First-principles data

- MgLuNO (No. 123): HSE12s calculated electronic band gap 2.35 eV
- ordered Cd₀.₆Hg₀.₄Se (No. 160): HSE06 calculated electronic band gap 0.56 eV